First-principles data

crystal  symmetry  method  computed widest gap near the Fermi level [eV]  computed gap between filled and empty levels [eV]
SnHf$_2$GeO$_8$  Pmmm, orthorhombic  HSE  3.399  3.399